crystal; case; theory; remark; result
Al-doped, O-deficient tetragonal Hf0.5Zr0.5O2 (P42/nmc) with Al on 6.25% of cation sites and compensating vacancies on 1.56% of O sites; Hf15Zr15Al2O63 SQS supercell, one configuration, matched to the polar phase's (001) plane at -3% biaxial strain, own lowest-energy orientation; r²SCAN+rVV10; the tetragonal cell is distorted, and is tetragonal only on average; "mean Born effective charge of Al 3.23 e; mean Born effective charge of Hf 5.18 e; mean Born effective charge of Zr 5.31 e; mean Born effective charge of O -2.60 e"
vacancy-compensated Zn-doped wurtzite AlN (Zn on 12.5% of cation sites, vacancies on 4.17% of N sites); fully relaxed, single Al42Zn6N46 SQS; r²SCAN+rVV10; -; "mean Born effective charge of Al (perpendicular to c) 2.52 e; mean Born effective charge of Al (along c) 2.66 e; mean Born effective charge of Zn (perpendicular to c) 1.59 e; mean Born effective charge of Zn (along c) 1.78 e; mean Born effective charge of N (perpendicular to c) -2.51 e; mean Born effective charge of N (along c) -2.66 e"
wurtzite polymorph of AlN with P substituting for 2.08 of every 100 anions; Al48PN47 periodic cell, no epitaxial constraint, relaxed lattice; r²SCAN+rVV10; -; "mean Born effective charge of Al (perpendicular to c) 2.53 e; mean Born effective charge of Al (along c) 2.70 e; mean Born effective charge of N (perpendicular to c) -2.55 e; mean Born effective charge of N (along c) -2.71 e; mean Born effective charge of P (perpendicular to c) -1.64 e; mean Born effective charge of P (along c) -1.94 e"
(Mg, Zr)-codoped w-Al0.75Sc0.25N with Mg on 2.08% and Zr on 2.08% of cation sites; fully relaxed, single Al34Sc12ZrMgN48 SQS; r²SCAN+rVV10; -; "mean Born effective charge of Al (perpendicular to c) 2.61 e; mean Born effective charge of Al (along c) 2.72 e; mean Born effective charge of Sc (perpendicular to c) 3.00 e; mean Born effective charge of Sc (along c) 3.27 e; mean Born effective charge of Mg (perpendicular to c) 1.88 e; mean Born effective charge of Mg (along c) 1.93 e"
wurtzite Al0.67Sc0.33N with Ti on 12.5% of the cation sites and compensating vacancies on 4.17% of the cation sites; stress-free, one quasi-random Al24Sc16Ti6N48 cell; r²SCAN+rVV10; -; "mean Born effective charge of Al (perpendicular to c) 2.73 e; mean Born effective charge of Al (along c) 2.83 e; mean Born effective charge of Sc (perpendicular to c) 3.10 e; mean Born effective charge of Sc (along c) 3.51 e; mean Born effective charge of Ti (perpendicular to c) 3.72 e; mean Born effective charge of Ti (along c) 4.40 e"
wurtzite Al0.75Sc0.25N doped with 8.33% Lu on the cation sites; fully relaxed, single Al32Sc12Lu4N48 SQS; r²SCAN+rVV10; -; "mean Born effective charge of Al (perpendicular to c) 2.63 e; mean Born effective charge of Al (along c) 2.75 e; mean Born effective charge of Lu (perpendicular to c) 2.85 e; mean Born effective charge of Lu (along c) 3.11 e; mean Born effective charge of Sc (perpendicular to c) 3.01 e; mean Born effective charge of Sc (along c) 3.29 e"
polar orthorhombic (Pca21) HfO2 with Al on 6.25% of the cation sites and compensating vacancies on 1.56% of the O sites; stress-free, one quasi-random Hf30Al2O63 cell; r²SCAN+rVV10; -; "mean Born effective charge of Al 3.35 e; mean Born effective charge of Hf 5.15 e; mean Born effective charge of O -2.56 e"
vacancy-compensated Zn-doped wurtzite Al0.75Sc0.25N (Zn on 6.25% of cation sites, vacancies on 2.08% of N sites); fully relaxed, single Al33Sc12Zn3N47 SQS; r²SCAN+rVV10; -; "mean Born effective charge of Al (perpendicular to c) 2.58 e; mean Born effective charge of Al (along c) 2.72 e; mean Born effective charge of Sc (perpendicular to c) 2.99 e; mean Born effective charge of Sc (along c) 3.20 e; mean Born effective charge of Zn (perpendicular to c) 1.77 e; mean Born effective charge of Zn (along c) 1.63 e"
3.12 cat.% Al + 3.12 cat.% Ga co-doped tetragonal Hf0.5Zr0.5O2 (P42/nmc) with compensating O vacancies on 1.56% of O sites; fully relaxed, single Hf15Zr15AlGaO63 SQS; r²SCAN+rVV10; "the tetragonal cell is distorted, and is tetragonal only on average; the cell is held, and may deform if free; the atoms moved further after the cell was relaxed, which leaves some stress"; "mean Born effective charge of Al 3.24 e; mean Born effective charge of Hf 5.21 e; mean Born effective charge of Zr 5.34 e; mean Born effective charge of Ga 3.30 e; mean Born effective charge of O -2.61 e"
(Be, Hf)-codoped w-AlN with Be on 25% and Hf on 25% of cation sites; fully relaxed, single Al24Be12Hf12N48 SQS; r²SCAN+rVV10; -; "mean Born effective charge of Al (perpendicular to c) 2.65 e; mean Born effective charge of Al (along c) 2.84 e; mean Born effective charge of Be (perpendicular to c) 1.88 e; mean Born effective charge of Be (along c) 1.84 e; mean Born effective charge of Hf (perpendicular to c) 3.64 e; mean Born effective charge of Hf (along c) 4.49 e"
6.25 cat.% Al + 3.12 cat.% Ge co-doped tetragonal Hf0.5Zr0.5O2 (P42/nmc) with compensating O vacancies on 1.56% of O sites; fully relaxed, single Zr15Hf14Al2GeO63 SQS; r²SCAN+rVV10; the tetragonal cell is distorted, and is tetragonal only on average; "mean Born effective charge of Al 3.13 e; mean Born effective charge of Hf 5.20 e; mean Born effective charge of Zr 5.29 e; mean Born effective charge of Ge 4.14 e; mean Born effective charge of O -2.58 e"
(Mg, Hf)-codoped w-AlN with Mg on 16.7% and Hf on 16.7% of cation sites; (0001) film, -3% biaxial strain, one Al32Mg8Hf8N48 SQS; r²SCAN+rVV10; -; "mean Born effective charge of Al (perpendicular to c) 2.59 e; mean Born effective charge of Al (along c) 2.71 e; mean Born effective charge of Mg (perpendicular to c) 1.84 e; mean Born effective charge of Mg (along c) 1.98 e; mean Born effective charge of Hf (perpendicular to c) 3.60 e; mean Born effective charge of Hf (along c) 3.81 e"
tetragonal (P42/nmc) ZrO2 with Al on 3.12% of the cation sites, Ga on 3.12% of the cation sites and compensating vacancies on 1.56% of the O sites; stress-free, one quasi-random Zr30AlGaO63 cell; r²SCAN+rVV10; -; "mean Born effective charge of Al 3.24 e; mean Born effective charge of Zr 5.38 e; mean Born effective charge of Ga 3.33 e; mean Born effective charge of O -2.67 e"
(Mg, Si)-codoped w-Al0.67Sc0.33N with Mg on 4.17% and Si on 4.17% of cation sites; fully relaxed, single Al28Sc16Si2Mg2N48 SQS; r²SCAN+rVV10; -; "mean Born effective charge of Al (perpendicular to c) 2.65 e; mean Born effective charge of Al (along c) 2.77 e; mean Born effective charge of Sc (perpendicular to c) 2.97 e; mean Born effective charge of Sc (along c) 3.22 e; mean Born effective charge of Si (perpendicular to c) 3.19 e; mean Born effective charge of Si (along c) 3.47 e"
monoclinic P21/c Hf0.5Zr0.5O2 co-doped with Al (6.25%) and W (3.12%) on the cation sublattice; fully relaxed, single Zr15Hf14Al2WO64 SQS; r²SCAN+rVV10; -; "mean Born effective charge of Al 3.48 e; mean Born effective charge of Hf 5.18 e; mean Born effective charge of Zr 5.24 e; mean Born effective charge of W 6.61 e; mean Born effective charge of O -2.57 e"
(Zn, Si)-codoped w-AlN with Zn on 16.7% and Si on 16.7% of cation sites; (0001) film, -1% biaxial strain, one Al32Zn8Si8N48 SQS; r²SCAN+rVV10; -; "mean Born effective charge of Al (perpendicular to c) 2.59 e; mean Born effective charge of Al (along c) 2.72 e; mean Born effective charge of Zn (perpendicular to c) 1.76 e; mean Born effective charge of Zn (along c) 1.90 e; mean Born effective charge of Si (perpendicular to c) 3.13 e; mean Born effective charge of Si (along c) 3.22 e"
wurtzite AlN doped with 50% In on the cation sites; fully relaxed, single Al24In24N48 SQS; r²SCAN+rVV10; -; "mean Born effective charge of Al (perpendicular to c) 2.59 e; mean Born effective charge of Al (along c) 2.72 e; mean Born effective charge of In (perpendicular to c) 2.75 e; mean Born effective charge of In (along c) 2.92 e; mean Born effective charge of N (perpendicular to c) -2.67 e; mean Born effective charge of N (along c) -2.82 e"
polar Pca2₁ phase of ZrO2 with 6.25 cat.% Al and 3.12 cat.% W; fully relaxed, single Zr29Al2WO64 SQS; r²SCAN+rVV10; -; "mean Born effective charge of Al 3.47 e; mean Born effective charge of Zr 5.36 e; mean Born effective charge of W 6.90 e; mean Born effective charge of O -2.64 e"
wurtzite Al0.75Sc0.25N doped with 16.7% La on the cation sites; (0001) film, -1% biaxial strain, one Al28Sc12La8N48 SQS; r²SCAN+rVV10; -; "mean Born effective charge of Al (perpendicular to c) 2.66 e; mean Born effective charge of Al (along c) 2.74 e; mean Born effective charge of La (perpendicular to c) 3.89 e; mean Born effective charge of La (along c) 3.91 e; mean Born effective charge of Sc (perpendicular to c) 3.12 e; mean Born effective charge of Sc (along c) 3.30 e"
(Sr, Hf)-codoped w-AlN with Sr on 25% and Hf on 25% of cation sites; fully relaxed, single Al24Sr12Hf12N48 SQS; r²SCAN+rVV10; -; "mean Born effective charge of Al (perpendicular to c) 2.68 e; mean Born effective charge of Al (along c) 2.81 e; mean Born effective charge of Sr (perpendicular to c) 2.33 e; mean Born effective charge of Sr (along c) 2.37 e; mean Born effective charge of Hf (perpendicular to c) 3.55 e; mean Born effective charge of Hf (along c) 3.65 e"
wurtzite Al0.67Sc0.33N doped with 8.33% Y on the cation sites; (0001) film, -3% biaxial strain, one Al28Sc16Y4N48 SQS; r²SCAN+rVV10; -; "mean Born effective charge of Al (perpendicular to c) 2.64 e; mean Born effective charge of Al (along c) 2.71 e; mean Born effective charge of Sc (perpendicular to c) 3.06 e; mean Born effective charge of Sc (along c) 3.20 e; mean Born effective charge of Y (perpendicular to c) 3.28 e; mean Born effective charge of Y (along c) 3.35 e"
wurtzite Al0.67Sc0.33N doped with 12.5% B on the cation sites; fully relaxed, single Al26Sc16B6N48 SQS; r²SCAN+rVV10; -; "mean Born effective charge of Al (perpendicular to c) 2.64 e; mean Born effective charge of Al (along c) 2.77 e; mean Born effective charge of Sc (perpendicular to c) 3.17 e; mean Born effective charge of Sc (along c) 3.38 e; mean Born effective charge of B (perpendicular to c) 2.46 e; mean Born effective charge of B (along c) 2.14 e"
silicon-doped wurtzite Al0.67Sc0.33N (18.8% of the cation sites) with 6.25% compensating cation vacancies; fully relaxed, single Al20Sc16Si9N48 SQS; r²SCAN+rVV10; -; "mean Born effective charge of Al (perpendicular to c) 2.67 e; mean Born effective charge of Al (along c) 2.75 e; mean Born effective charge of Sc (perpendicular to c) 3.08 e; mean Born effective charge of Sc (along c) 3.28 e; mean Born effective charge of Si (perpendicular to c) 3.33 e; mean Born effective charge of Si (along c) 3.49 e"
silicon-doped wurtzite AlN (6.25% of the cation sites) with 2.08% compensating cation vacancies; (0001) film, -3% biaxial strain, one Al44Si3N48 SQS; r²SCAN+rVV10; -; "mean Born effective charge of Al (perpendicular to c) 2.53 e; mean Born effective charge of Al (along c) 2.67 e; mean Born effective charge of Si (perpendicular to c) 3.06 e; mean Born effective charge of Si (along c) 3.17 e; mean Born effective charge of N (perpendicular to c) -2.51 e; mean Born effective charge of N (along c) -2.65 e"
wurtzite Al0.75Sc0.25N with Ca on 2.08% of the cation sites and Si on 2.08% of the cation sites; stress-free, one quasi-random Al34Sc12SiCaN48 cell; r²SCAN+rVV10; -; "mean Born effective charge of Al (perpendicular to c) 2.61 e; mean Born effective charge of Al (along c) 2.73 e; mean Born effective charge of Sc (perpendicular to c) 2.97 e; mean Born effective charge of Sc (along c) 3.25 e; mean Born effective charge of Ca (perpendicular to c) 2.21 e; mean Born effective charge of Ca (along c) 2.15 e"
germanium-doped wurtzite Al0.75Sc0.25N (12.5% of the cation sites) with 4.17% compensating cation vacancies; fully relaxed, single Al28Sc12Ge6N48 SQS; r²SCAN+rVV10; -; "mean Born effective charge of Al (perpendicular to c) 2.64 e; mean Born effective charge of Al (along c) 2.71 e; mean Born effective charge of Ge (perpendicular to c) 3.16 e; mean Born effective charge of Ge (along c) 3.34 e; mean Born effective charge of Sc (perpendicular to c) 3.01 e; mean Born effective charge of Sc (along c) 3.35 e"
wurtzite Al0.75Sc0.25N with Ca on 4.17% of the cation sites and Zr on 4.17% of the cation sites; stress-free, one quasi-random Al32Sc12Zr2Ca2N48 cell; r²SCAN+rVV10; -; "mean Born effective charge of Al (perpendicular to c) 2.63 e; mean Born effective charge of Al (along c) 2.76 e; mean Born effective charge of Zr (perpendicular to c) 3.89 e; mean Born effective charge of Zr (along c) 4.28 e; mean Born effective charge of Sc (perpendicular to c) 3.02 e; mean Born effective charge of Sc (along c) 3.28 e"
wurtzite AlN with Mg on 16.7% of the cation sites and Ta on 8.33% of the cation sites; (0001) film at +3% biaxial strain, one quasi-random Al36Mg8Ta4N48 cell; r²SCAN+rVV10; -; "mean Born effective charge of Al (perpendicular to c) 2.61 e; mean Born effective charge of Al (along c) 2.78 e; mean Born effective charge of Mg (perpendicular to c) 1.82 e; mean Born effective charge of Mg (along c) 2.07 e; mean Born effective charge of Ta (perpendicular to c) 3.62 e; mean Born effective charge of Ta (along c) 4.51 e"
Pca2₁ HfO2 with 12.5% Al on cation sites, compensated by vacancies on 3.12% of O sites; (001) film, 0% biaxial strain, one Hf28Al4O62 SQS; r²SCAN+rVV10; a more distorted form of the stress-free polar phase is lower; "mean Born effective charge of Al 3.28 e; mean Born effective charge of Hf 5.10 e; mean Born effective charge of O -2.52 e"
monoclinic P21/c ZrO2 co-doped with Al (12.5%) and Nb (12.5%) on the cation sublattice; fully relaxed, single Zr24Al4Nb4O64 SQS; r²SCAN+rVV10; -; "mean Born effective charge of Al 3.45 e; mean Born effective charge of Zr 5.30 e; mean Born effective charge of Nb 6.16 e; mean Born effective charge of O -2.59 e"
wurtzite AlN with Er on 33.3% of the cation sites; stress-free, one quasi-random Al32Er16N48 cell; r²SCAN+rVV10; -; "mean Born effective charge of Al (perpendicular to c) 2.63 e; mean Born effective charge of Al (along c) 2.73 e; mean Born effective charge of Er (perpendicular to c) 3.01 e; mean Born effective charge of Er (along c) 3.25 e; mean Born effective charge of N (perpendicular to c) -2.75 e; mean Born effective charge of N (along c) -2.91 e"
hafnium-doped wurtzite AlN (6.25% of the cation sites) with 2.08% compensating cation vacancies; (0001) film, -2% biaxial strain, one Al44Hf3N48 SQS; r²SCAN+rVV10; -; "mean Born effective charge of Al (perpendicular to c) 2.55 e; mean Born effective charge of Al (along c) 2.69 e; mean Born effective charge of Hf (perpendicular to c) 3.54 e; mean Born effective charge of Hf (along c) 3.95 e; mean Born effective charge of N (perpendicular to c) -2.56 e; mean Born effective charge of N (along c) -2.71 e"